Calculated properties

| formula | symmetry | case | experimental value | functional | calculated band gap [eV] |
|---|---|---|---|---|---|
| CaCdBr4 | C2/m | sheet, 1 ML | - | HSEsol | 4.54 |
| B20 manganese monosilicide | - | - | band gap = 0 eV (a metal, no gap) | DFT-r2SCAN | 0.00 |
| (100)-oriented tetragonal tungsten trioxide surface | P4/ncc | 13.4 Å thick film | bulk WO3 (P21/c): band gap = 2.7 eV | BLYP | 1.08 |
| Ru2Ir | - | (0001) film, parent-cubic {111} orientation, thickness of about 13 Å, with replacement of the outermost ruthenium by silver | - | PW91 | 0.00 |